{"formula": "monoclinic Si7C", "sg": "Pm", "xc": "Tersoff (force field)", "average volume per atom [Å3/atom]": 17.0}
{"formula": "CdMgSe2", "sg": "Pmmn", "case": "on the lattice of PbMgSe2", "xc": "rev-vdW-DF2", "remark": "doubtful", "E_onset (α = 10 μm⁻¹) [eV]": 1.640, "extinction coefficient at 589 nm": 1.363}
{"formula": "Mo3Co4Sn2", "sg": "P-3m1", "case": "+2.25% shear strain between [1-100] and [0001]", "xc": "HISS", "magnetization M [μB/atom]": 0.86}
{"formula": "orthorhombic Ti4BC", "sg": "Imma", "case": "P = 16 GPa", "xc": "MS-B86bl", "DOS within ~0.4 eV of EF [states/eV per atom]": 0.634}
{"formula": "rhombohedral KBrF6", "sg": "R-3m", "xc": "SevenNet-l3i5 (machine-learned potential)", "remark": "doubtful: the cell is unstable against strain in DFT", "C11 [GPa]": 27.42, "C12 [GPa]": 12.68, "C13 [GPa]": 8.70, "C33 [GPa]": 38.85, "C44 [GPa]": -4.90}
{"formula": "tetragonal ScPt6Ag intermetallic", "sg": "P4/mmm", "xc": "PBEsol", "average volume per atom [Å3/atom]": 15.4}
{"formula": "orthorhombic HgCd3Se2Te2", "sg": "Amm2", "xc": "r2SCAN", "E_f [eV atom⁻¹]": -0.53}
{"formula": "rhombohedral ScPd2Ga4 intermetallic", "sg": "R-3m", "xc": "r2SCAN", "average volume per atom [Å3/atom]": 16.7}
{"formula": "tetragonal titanium ruthenium nickel arsenide (Ti2RuNiAs2)", "sg": "I-42d", "xc": "HSE12s", "calculated smallest valence-to-conduction band gap at the same k-point [eV]": 0.851}
{"formula": "monoclinic Ni3Pd2CuSn2 intermetallic", "sg": "Pm", "case": "in the unit cell of Ni3Au2CuSn2", "xc": "r2SCAN", "mean NN distance [angstrom]": 2.609, "mean bond length between the Pd site and its 12 nearest neighbours [angstrom]": 2.780}
{"formula": "trigonal Pb3Mg3Se2Te4", "sg": "P3m1", "xc": "PBEsol", "electron effective mass [m_0]": 0.65}
{"formula": "orthorhombic CoCuAl2 intermetallic", "sg": "Cmme", "xc": "HSE06", "calculated bandgap [eV]": 0.00}